[HSE] ZrRuCoIn [F-43m]: average volume per atom = 16 Å^3/atom